formula	space group	system	theory	remark	result
F-43m AlSb host with silicon incorporated at 3.12% of the aluminum lattice positions (5.4×10²⁰ cm⁻³)	-	non-SOC calculation, ordered array of charge-neutral dopants, undoped r2SCAN+rVV10 cell parameters	LAK on r2SCAN geometries	not checked against measurements; its carriers are neither clearly free nor bound; the conduction band edge is ill-defined	minority-spin energy shift of the lowest split CBM component (doped minus undoped) -0.173 eV; weight of the conduction band minimum (CBM) state in its lowest split level, minority spin 32 %; ΔE_CBM (doped − undoped, 2nd-lowest sublevel, minority spin) 0.021 eV; spectral weight of the second-lowest-energy component of the split conduction band minimum in the minority-spin channel 60 %
diamond-cubic Ge	Fd-3m	As on Ge's site next to Sn on Ge's site, at the measured lattice, charge +1, atom: Ge with 3 Ge at 2.45 to 2.46 Å and 1 As at 2.48 Å, 2.5 Å from the defect	HSE06 ΔSCF on r2SCAN geometries	such values missed their lab check; one k-point can split like atoms by about 0.3 eV	Ge 2p binding energy shift with respect to the pristine bulk 0.56 eV
wurtzite GaN with Zn on 16.7% of the cation sites and Si on 16.7% of the cation sites	-	(0001) film at 0% biaxial strain, one quasi-random Ga32Zn8Si8N48 cell, uniform polarization reversal through the layered hexagonal structure	GGA-PBEsol	not checked against measurements	polarization reversal barrier 532.8 meV per formula unit; energy of the switched state relative to the initial state, with the dopant sites unchanged 1.6 meV per formula unit; spontaneous polarisation along c, taken as half the switched charge 136.9 μC/cm2
parallel bilayer of GaSe-type AlS on HfS2 with its upper layer shifted 5/12 of the cell's long diagonal from AbC CaaC stacking	-	letters from the bottom, anions uppercase, strained to a common lattice, AbC AbbA reached at 1/3	r2SCAN+rVV10	not checked against measurements	energy relative to AbC AbbA stacking 8.46 meV per unit cell; perpendicular distance between facing atomic planes of neighbouring layers 3.191 Å; electrostatic potential of the top vacuum region relative to the bottom one 76.9 mV
unsupported w-GaN(11-20) film (P6_3mc, 10 cation layers)	-	with 3 adsorbed H2O per face in a 29 Å² surface unit cell	r2SCAN+rVV10	not checked against measurements	mean bond length of NH bound to 3 cations (inside the film) 1.95 Å; mean Bader charge of NH bound to 3 cations (inside the film) -1.09 e
diamond (C)	-	substitutional nitrogen paired with substitutional germanium, lowest-energy structure taken separately for each charge	DD-r2SCAN	-	Ω_rel for q = +1 with EF at the valence-band maximum 10.4 Å3; relaxation volume in charge state +1 with the Fermi level at the conduction band minimum 11.2 Å3; biaxial strain coefficient of the formation energy ((001) plane, tensile strain positive) in charge state +1, Fermi energy at the valence-band maximum -542 meV/%; strain derivative of the defect formation energy for uniaxial stress along [110] (tensile strain positive), charge state +1, EF at the VBM, minimum over defect orientations -279 meV/%; max ∂E_form/∂ε for [110] uniaxial stress, tension positive, maximum taken over orientations, charge state q = +1, εF = VBM -257 meV/%
clean β-Si3N4(0001) slab	-	Cl atom (bonded to Si; Cl-Si 2.09 Å; one of 2 alike) of intact adsorbed Si2Cl6, adsorbed at a surface density of 0.67 × 10¹⁴ per cm²	r2SCAN+rVV10	the surface is metastable, as it has a lower form; partly dissociated, with a bond stretched by over 18%; at best metastable, as a reacted form is lower	vertical distance above the highest heavy atom of the adsorbate-free surface 2.6 Å
zinc-blende ZnSe	F-43m	vacancy of Se next to a vacancy of Zn, charge 0, atom: Zn with 4 Se at 2.40 to 2.49 Å, 3.9 Å from the defect	PBEsol ΔSCF on r2SCAN geometries	such values missed their lab check, which had only other elements	Zn 2p binding energy shift with respect to the pristine bulk -0.30 eV
V_O+H near the 4H-SiC(11-20)/SiO2 interface	-	0.6 Å from interface 1 on the amorphous SiO2 side	r2SCAN meta-GGA	one site in one model; the passivant doesn't stay bonded at the defect; involves a charge that breaks a bond of the interface's own; not checked against measurements	binding energy (positive if bound) relative to interstitial H 2.1 Å into the amorphous SiO2 (Fermi level at mid-gap of 4H-SiC) -0.30 eV; binding energy (positive if bound) relative to interstitial H 2.1 Å into the amorphous SiO2 (Fermi level at the CBM of 4H-SiC) 0.05 eV
oxidative addition reaction RhCl3 + Cl2 → RhCl5 in the gas phase	-	-	ωB97M-V//ωB97X-D3(BJ)	this method missed its lab check on activation energies; a ground state's spin is unsure; spin-contaminated	enthalpic barrier at 298 K from infinitely separated reactants along the singlet reaction path 63.7 kJ/mol
the aqueous conversion of [WO2(C3H3O4)2(OH)]⁻ (distorted octahedral, singlet, ligand bound by 3 carboxyl O, protonated at carboxyl O ×2) to [WO2(C3H2O4)(C3H3O4)]⁻ (octahedral, singlet, ligand bound by 4 carboxyl O, protonated at carboxyl O)	-	balanced by liquid water; ligand, in any protonation state: malonate	LC-ωPBE-D3(BJ)/SMD//B3LYP-D4 with no outer waters	not checked against measurements	standard Gibbs energy difference (products − reactants) at 25 °C -5.5 kJ/mol
(101)-oriented α-cristobalite SiO2 with 4.9 single surface silanol groups per square nanometer	-	etch step (*O)2SiCl2 + HCl(g) → (*O)SiCl3 + *OH (HCl breaking the Si-O back bond; once the site has reacted with 1 HCl), simulation box with 1.63 nm² in-plane area	HSE06-D3(BJ)//r2SCAN+rVV10 with a CCSD(T) cluster correction	r2SCAN+rVV10 missed its lab check on barriers	E(TS) − E(adsorbed reactants) 2.04 eV; ΔETS vs. isolated reactants 1.61 eV; backward barrier 0.78 eV